Calculated properties

formula	symmetry	case	functional	remark	result
La2Cu	R-3m, no. 166	-	PBEsol	doubtful: the cell is unstable against strain in DFT	elastic tensor component C11 28.56 GPa; elastic tensor component C12 51.46 GPa; elastic tensor component C13 29.14 GPa; elastic tensor component C33 34.97 GPa; elastic tensor component C44 13.34 GPa
Nb8Ag	I4/mmm, no. 139	(001) biaxial strain, ε = -1%	PBEsol	-	average DOS within approximately ±0.2 eV of the Fermi level 0.946 states/eV per atom; strain energy per atom 2.785 meV per atom; mean biaxial stress (tension positive) -2.626 GPa